compound	space group	theory	energy relative to the fcc structure [meV/atom]
hexagonal krypton	P6_3/mmc, No. 194	r2SCAN+D4	0.01